Calculated properties

the reactant complex of the gas-phase ligand exchange NbI5 + AlH(CH3)2 → NbHI4 + Al(CH3)2I, singlet / PW6B95-D3(BJ)//ωB97X-D3(BJ) (remark: not checked against measurements) / H(298 K) − ΣH(free reactants, 298 K): -39.1 kJ/mol
the reactant complex of the gas-phase ligand exchange Co(CH2CHCH2)(CO)3 + AlCl3 → CoCl(CO)3 + Al(CH2CHCH2)Cl2, singlet / PBE0-D3(BJ)//ωB97X-D3(BJ) (remark: not checked against measurements) / H(298 K) − ΣH(free reactants, 298 K): -69.0 kJ/mol